First-principles data

Within RPA@r2SCAN, Ti5Ru3 in P4/mmm is found to have a formation energy of -0.56 eV/atom.
Mn5Al3 in I4/mcm was studied in DFT (PBEsol), where its formation energy equals 0.04 eV/atom.
GaFe3Mg2 in R-3m, no. 166 was studied in MS-PBEl, where its formation energy equals -0.05 eV/atom.
Within SCAN+rVV10, RbScSSe in R3m is found to have a formation energy of -1.94 eV/atom.